Calculated properties

## clean m-HfO2(-111), O atom (bonded to C; one of 3 alike) of intact adsorbed dicobalt hexacarbonyl tert-butylacetylene, coverage 0.76 per nm²
r²SCAN ΔSCF on r²SCAN+rVV10 geometries results
remark: its lab check passed, but had no case like this; at best metastable, as a reacted form is lower
ΔBE_initial(O 1s) vs. substrate peak: 2.19 eV

## clean Ru(0001) surface, O atom (bonded to C and Si) of intact adsorbed (3-aminopropyl)triethoxysilane, coverage 0.63 per nm²
r²SCAN ΔSCF on r²SCAN+rVV10 geometries results
remark: not checked against measurements
initial-state part of the O 1s shift (relative to O bonded to C and Si in gaseous APTES, after adding the adsorbate-free surface's work function): 2.55 eV

## hydroxylated hexagonal La2O3(0001) (10.0 OH/nm²), surface O atom (bonded to H and 2 La; 0.1 Å above the adsorbate-free surface's top heavy atom) beside reacted HCOOH (split into CHO2 (on La) and H (on O)), coverage 0.83 per nm²
r²SCAN ΔSCF on r²SCAN+rVV10 geometries results
remark: its lab check passed, but had no case like this; one of several forms of this termination; the surface is metastable, as it has a lower form; the substrate's O line converged slowly; other products may be lower
ΔBE_initial(O 1s) vs. substrate peak: 0.55 eV

## bare (111) face of Cu2O, surface O atom (bonded to N of the adsorbate; 2.6 Å above the adsorbate-free surface's top heavy atom) beside reacted NF3 (split into NO (with O from the slab, with no bond to the surface) and 3 × F (on Cu)), coverage 0.81 per nm²
r²SCAN ΔSCF on r²SCAN+rVV10 geometries results
remark: its lab check passed, but had no case like this; another termination may be more stable; the surface is metastable, as it has a lower form; includes a rearrangement of the slab; other products may be lower; functionals disagree widely
ΔBE_initial(O 1s) vs. substrate peak: 4.90 eV

## 4H-SiC slab with SiO2-covered polar surfaces, O atom (bonded to 3 Si at 1.80 to 1.90 Å; 2.6 Å from the defect's centre; 0.4 Å into the 4H-SiC from the interface at the C face (000-1) of 4H-SiC) at a Si vacancy (charge +1; spin moment 1 μB; 1.4 Å into the 4H-SiC from the interface at the C face (000-1) of 4H-SiC) in a stack
PBEsol ΔSCF on HSE06 geometries results
remark: atoms' shifts narrowly missed their lab check; one small model of the interface; atoms move off their sites
O 1s chemical shift due to initial-state effects, relative to the same atom in the defect-free system: 2.12 eV
final-state relaxation contribution to the O 1s BE shift vs. the same atom with no defect: -0.47 eV

## interface model of orthorhombic Hf0.5Zr0.5O2(100) on a-SiO2, O atom (bonded to 1 Si at 1.63 Å, 1 Hf at 2.08 Å and 1 Zr at 2.34 Å; 3.2 Å from the defect's centre; at the interface) at an O vacancy with added F (charge 0; spin moment 1 μB; 0.7 Å into the orthorhombic Hf0.5Zr0.5O2 from the interface) in a stack
PBEsol ΔSCF on HSE06 geometries results
remark: atoms' shifts narrowly missed their lab check; one small model of the interface; the alloy is an ordered stand-in
O 1s chemical shift due to initial-state effects, relative to the same atom in the defect-free system: 0.18 eV
final-state relaxation contribution to the O 1s BE shift vs. the same atom with no defect: -0.17 eV

## bare β-Ga2O3(010), surface O atom (bonded to N of the adsorbate; 2.0 Å above the adsorbate-free surface's top heavy atom) beside reacted NF3 (split into NO (with O from the slab, with no bond to the surface) and 3 × F (on Ga)), coverage 0.73 per nm²
r²SCAN ΔSCF on r²SCAN+rVV10 geometries results
remark: its lab check passed, but had no case like this; the surface is metastable, as it has a lower form; other products may be lower
ΔBE_initial(O 1s) vs. substrate peak: 4.97 eV

## (111) face of silicon whose topmost atoms each carry a single chlorine atom, O atom (in O2Ru; bonded to Ru, and to Si of the surface) of reacted RuO4 (split into ClO2Ru (with Cl from the slab, on Si) and 2 × O (on Si)), coverage 0.87 per nm²
r²SCAN ΔSCF on r²SCAN+rVV10 geometries results
remark: not checked against measurements; other products may be lower
initial-state component of the O 1s binding energy shift with respect to O bound to Ru in gaseous RuO4: -1.36 eV

## clean Mo(110) surface, O atom (in C11H10Co2O5; bonded to C) of the adsorbed product of the step CCTBA → CO* + C11H10Co2O5* (CCTBA dissociates at its Co-C bond), coverage 0.89 per nm²
r²SCAN ΔSCF on r²SCAN+rVV10 geometries results
remark: not checked against measurements; the product may have lower forms
initial-state part of the O 1s shift (relative to O bonded to C in gaseous CCTBA, after adding the adsorbate-free surface's work function): -0.11 eV

## α-cristobalite SiO2(101) surface with 4.9 single silanol groups per nm², surface O atom (bonded to Si, and to Sb of the adsorbate; 0.4 Å below the adsorbate-free surface's top heavy atom) beside the adsorbed product of the step O-Sb(OEt)2* + Se(SiMe3)2 → O-Sb(OEt)(Se(SiMe3))* + SiMe3(OEt) (earlier: Sb(OEt)3 binds at O-H and loses OEt as EtOH), coverage 0.61 per nm²
r²SCAN ΔSCF on r²SCAN+rVV10 geometries results
remark: its lab check passed, but had no case like this; the product may have lower forms
ΔBE_initial(O 1s) vs. substrate peak: -0.34 eV

## bare (10-10) face of GaN, O atom (bonded to H and O, and to Ga of the surface) of intact adsorbed H2O2, coverage 1.01 per nm²
r²SCAN ΔSCF on r²SCAN+rVV10 geometries results
remark: not checked against measurements; at best metastable, as a reacted form is lower
O 1s initial-state CLS relative to the O bonded to H and O in the free H2O2 molecule: 1.77 eV

## amorphous ZrO2 on amorphous Al2O3, O atom (bonded to 1 Al at 1.82 Å and 2 Zr at 2.09 to 2.11 Å; 2.4 Å from the defect's centre; at the interface) at an O vacancy (charge +1; spin moment 1 μB; 1.8 Å into the amorphous ZrO2 from the interface) in a stack
PBEsol ΔSCF on HSE06 geometries results
remark: atoms' shifts narrowly missed their lab check; one small model of the interface
initial-state contribution to the O 1s core-level shift relative to the mean line position inside defect-free amorphous ZrO2: 0.42 eV
final-state term in ΔEB(O 1s), taking the interior mean of the defect-free amorphous ZrO2 as zero: 0.28 eV